Simulation summary

Calculations on Ga incorporated on the Ge sublattice in Hf₂Ge in I4/mcm (1-in-8 replacement) with HSE yield a ΔE_sub of 0.69 eV. Calculations on Zn substituting for Cu in CuInSiTe4 in I-4 (1 in 5) with MACE-MPA-0 (machine-learned potential) yield a ΔE_sub of -0.45 eV. With r²SCAN, we obtain for Bi incorporated on the Te sublattice (site 2 of 2) in Ge₇S₂Se₃Te₂ in Cm (1-in-6 replacement) a ΔE_sub of 0.86 eV. Calculations on Cd incorporated on the Au sublattice in Ta₄AuSiC₂ in P6̄m2 (1-in-4 replacement) with LDA (remark: doubtful: it includes the strain energy of another functional's geometry) yield a ΔE_sub of 0.53 eV. Calculations on Hf substituting for Ti (next to 3 Al, 12 Mn and 1 Ti) in Ti3Mn8Al in P3m1 (1 in 9) with HSE (remark: doubtful: the cells may differ in a second way, such as a distortion that only some of them made, so their differences needn't come from the stated change) yield a ΔE_sub of -0.18 eV. Calculations on Cu incorporated on the Pd sublattice in PdPtNi₂Ge₂ in P4mm (1-in-4 replacement) with MACE-MPA-0 (machine-learned potential) yield a ΔE_sub of 1.03 eV. Calculations on Hf substituting for Pu in PuRuB4 in Cmmm (1 in 4) with GGA-PBEsol (remark: not the ground state) yield a ΔE_sub of -0.09 eV. With r2SCAN+rVV10, we obtain for As incorporated on the Ge sublattice (site 1 of 3) in Sn₃Ge₃Si₁₀ in Cm (1-in-6 replacement) (remark: doubtful: it includes the strain energy of another functional's geometry) a ΔE_sub of 0.31 eV.